Formula	System	Theory	Remark	Result
wurtzite AlN doped with Hf (6.25% of cation sites), charge-compensated by cation vacancies (2.08% of cation sites)	(0001) film, -1% epitaxial strain, one Al44Hf3N48 SQS supercell, single-domain state	r²SCAN	not checked against measurements	piezoelectric coefficient e33 1.43 C m⁻²; piezoelectric coefficient e31 -0.60 C m⁻²; piezoelectric coefficient e15 -0.38 C m⁻²; effective piezoelectric stress coefficient e31,f of a clamped film -1.04 C m⁻²
decomposition of adsorbed SiBr2N(CH3)2 to adsorbed SiBrN(CH3)2 and adsorbed Br on the silicon-terminated (10-11) face of hexagonal MoSi2	-	r2SCAN+rVV10//rev-vdW-DF2	not checked against measurements; the surface itself rearranges	reaction energy at infinite separation of the adsorbed species -0.89 eV
gaseous cyclo[C(CH2CH3)(SiH3)CHCHCHCH]	10 Pa in 100 Pa of N2	unimolecular rate theory on ωB97M-V//PBE0-D3(BJ)	this method missed its lab check on main-group rates; faster routes may be missing	lg(k_upper / s⁻¹) at 100 °C, one-step unimolecular decomposition, sum over channels -20.0; lg(k_upper / s⁻¹) at 200 °C, one-step unimolecular decomposition, sum over channels -11.5; lg(k_upper / s⁻¹) at 300 °C, one-step unimolecular decomposition, sum over channels -5.9; lg(k_upper / s⁻¹) at 400 °C, one-step unimolecular decomposition, sum over channels -1.9; temperature where the upper bound to the summed rate of one-step unimolecular decomposition pathways equals 0.01 s⁻¹ 395 °C
strontium- and zirconium-codoped wurtzite GaN, with 12.5% and 12.5% of cation sites occupied, respectively	fully relaxed Ga36Sr6Zr6N48 supercell, one special quasi-random structure	DFT-LDA	not checked against measurements	open-circuit longitudinal sound velocity along the c axis 6.69 km s⁻¹
reaction H2O* + O* → 2 OH* on Al-terminated θ-CuAl2(001)	-	optB88-vdW//rev-vdW-DF2	the same calculation in rev-vdW-DF2 missed its lab check	activation barrier from reactants adsorbed at infinite separation 0.02 eV
the gas-phase reaction ZrH(NMe2)3 → Zr(NMe2)3 + H	-	a collision-limit estimate on r2SCAN-D4//PBE0-D3(BJ)	not checked against measurements	log10 of the upper limit to the high-pressure-limit rate constant (s⁻¹) at 200 °C -17.8; log10 of the upper limit to the high-pressure-limit rate constant (s⁻¹) at 300 °C -11.8; log10 of the upper limit to the high-pressure-limit rate constant (s⁻¹) at 400 °C -7.6
m-phase ZrO2 (P21/c) with a germanium content of 3.12% of all cations	fully relaxed Zr31GeO64 supercell, one special quasi-random structure	GGA-PBEsol	not checked against measurements	shortest pseudocubic lattice parameter 5.122 Å; length of the middle pseudocubic axis 5.186 Å; longest edge of the pseudocubic cell 5.311 Å
gas-phase reaction [CuCl]2 → 2 CuCl	-	a collision-limit estimate on ωB97M-V//PBE0-D3(BJ)	not checked against measurements	log10 of the upper limit to the high-pressure-limit rate constant (s⁻¹) at 200 °C -6.1; log10 of the upper limit to the high-pressure-limit rate constant (s⁻¹) at 300 °C -2.2; log10 of the upper limit to the high-pressure-limit rate constant (s⁻¹) at 400 °C 0.6
(22-45) TB in WC-type TaN	-	r²SCAN	not checked against measurements; a lower structure may exist; the cut leaves faces that lie above the crystal's plain ones	work of separation per unit area 3.68 J/m^2
clean (0001) surface of ruthenium	MoCl5 adsorbed on a full inhibitor layer of bis(dimethylamino)dimethylsilane (bound by SiMe2(NMe2)2 → SiC6H17N2* + ½ H2; 1.9 per nm²), less one molecule per cell,, 10 Pa gas pressure, 1.57 nm² cell	transition-state theory on optB88-vdW//r2SCAN+rVV10	not checked against measurements; with estimated vibrations	log10 of the equilibrium fractional coverage of the molecular (non-dissociated) precursor state at 400 °C, ignoring its reactions 0.0
a-InGaZnO (In:Ga:Zn = 10:1:1)	O atom (neighbours In at 2.10 Å (which has 6 O), Ga at 2.11 Å (5 O), In at 2.16 Å (6 O), In at 2.17 Å (6 O)), pristine, quenched model 2, 1 eV broadening, energies calibrated against the measured ZnO peak	r2SCAN with a full core hole	such values missed their lab check; a learned potential made the glass	E_onset (O K-edge, σ = 0.25 Mb) 531.92 eV; intensity-weighted mean energy of the O K-edge absorption (528–548 eV) 538.42 eV; oxygen K-edge absorption peak energy (1st of 3 peaks) 534.3 eV; O K-edge absorption peak energy (2nd of 3 peaks) 539.1 eV; photon energy at the 3rd of 3 O K-edge absorption maxima 544.5 eV
α-cristobalite SiO2(101) surface with 4.9 NH2/nm²	band of the rock of NH2 bonded to Si (2 modes per cell) at the reacting site after the step N-H* + Hf(NEtMe)4 → N-Hf(NEtMe)3* + HNEtMe, in-plane cell area of 1.6 nm²	rev-vdW-DF2	not checked against measurements; one of several forms of this termination; the product may have lower forms	per-cell infrared absorption intensity for light polarized normal to the surface 18 km/mol
freestanding (110)-oriented monoclinic HfO2 (P21/c) thin film with a thickness of 8 cation layers	clean surface, 1×2 supercell	r2SCAN+rVV10	not checked against measurements	mean Bader charge of the cations in cation layer 1, counted inward from the surface and averaged over the two faces 2.58 e; mean Bader charge of the cations in cation layer 2, counted inward from the surface and averaged over the two faces 2.63 e; mean Bader charge of the cations in cation layer 3, counted inward from the surface and averaged over the two faces 2.65 e; mean Bader charge of the cations in cation layer 4, counted inward from the surface and averaged over the two faces 2.65 e
Al2O3 on GaN(0001)	O atom (bonded to 3 Al at 1.74 to 1.88 Å; 2.7 Å from the defect's centre; 2.9 Å into the amorphous Al2O3 from the interface at the Ga face (0001) of GaN) at an O vacancy (charge 0; 4.8 Å into the amorphous Al2O3 from the interface at the Ga face (0001) of GaN) in a stack	PBEsol ΔSCF on HSE06 geometries	atoms' shifts narrowly missed their lab check; one small model of the interface; the glass has partly ordered	O 1s chemical shift from the average binding energy in the bulk-like region of the amorphous Al2O3 in the absence of the defect -0.87 eV; initial-state component of the O 1s binding-energy shift, referenced to the average peak position inside the pristine a-Al2O3 -0.70 eV; final-state relaxation component of the oxygen 1s photoemission shift from the average line inside the amorphous Al2O3 before the defect is introduced -0.17 eV
β-Si3N4	Fe_{Si} center, charge +1, spin 5/2, about Cs symmetry, nucleus: Fe with 4 N at 1.84 to 2.00 Å, part of the defect and with the most spin	PBEsol on HSE06 geometries	a state with opposed spins is lower; not HSE06's ground state; not a gapped ground state in this method	local spin population from Voronoi analysis 3.084 electrons
bare Mo(110) following fluorine adsorption, 28.6 × 10¹⁴ cm⁻² F added	removal of one surface atom as MoF2(g), surface area of 0.84 nm² per cell	RPBE//r2SCAN+rVV10	not checked against measurements; a rebuilt layer, which a real surface needn't reach; an upper bound	minimum removal energy over the sites sampled, any ligands coming from the surface 2.90 eV